Task: estimate the r2SCAN+rVV10 result for non-crystalline Te0.8Sb0.2 (remark: a learned potential made the glass).
Answer: mass density (ρ) 5.850 g/cm^3, elastic modulus 19.750 GPa, average coordination number 2.508 and formation energy relative to the pure elements 0.059 eV atom⁻¹

Q: What does r2SCAN+rVV10 give for non-crystalline Zr0.67Si0.33OxNy (N/(N+O) = 0.22) (remark: a learned potential made the glass)?
A: The mass density (ρ) is 4.60 g/cm^3.

Q: What does r2SCAN+rVV10 give for non-crystalline Ti0.39Al0.37Hf0.24O1.815 (remark: a learned potential made the glass)?
A: The mass density (ρ) is 5.16 g/cm^3.

Task: estimate the r2SCAN+rVV10 result for non-crystalline In0.38Sn0.36Zn0.26O1.55 (remark: a learned potential made the glass).
Answer: mass density (ρ) 6.51 g/cm^3

Q: What does r2SCAN+rVV10 give for amorphous Si66Al14Ti12B8 oxide (remark: a learned potential made the glass)?
A: The mass density (ρ) is 2.48 g/cm^3.

Q: What does r2SCAN+rVV10 give for non-crystalline As17Sb27Se6Te50 (remark: a learned potential made the glass)?
A: The mass density (ρ) is 5.66 g/cm^3.

Q: What does r2SCAN+rVV10 give for non-crystalline Hf0.54Si0.24Al0.11Mg0.11O1.835 (remark: a learned potential made the glass)?
A: The mass density (ρ) is 6.54 g/cm^3.

Task: estimate the r2SCAN+rVV10 result for non-crystalline In0.5Ga0.26Zn0.15Sn0.09O1.47 (remark: a learned potential made the glass).
Answer: mass density (ρ) 6.370 g/cm^3, elastic modulus 111.214 GPa, average cation coordination number 5.231, mean nearest-neighbour bond distance 2.067 angstrom and formation energy relative to the pure elements -1.818 eV atom⁻¹

Task: estimate the r2SCAN result for a-B23Fe68Nb9 (remark: a learned potential made the glass).
Answer: mass density (ρ) 7.41 g/cm^3

Q: What does r2SCAN+rVV10 give for amorphous Nb71Te29 oxide (remark: a learned potential made the glass)?
A: The mass density (ρ) is 4.62 g/cm^3.

Q: What does r2SCAN+rVV10 give for non-crystalline Ti0.31Zr0.28Hf0.26La0.15O1.925 (remark: a learned potential made the glass)?
A: The mass density (ρ) is 6.154 g/cm^3, the elastic modulus is 112.954 GPa, the average cation coordination number is 6.301, the mean nearest-neighbour bond distance is 2.134 angstrom and the formation energy relative to the pure elements is -3.597 eV atom⁻¹.

Q: What does r2SCAN+rVV10 give for non-crystalline Sn0.6In0.2W0.2O2.1 (remark: a learned potential made the glass)?
A: The mass density (ρ) is 6.76 g/cm^3.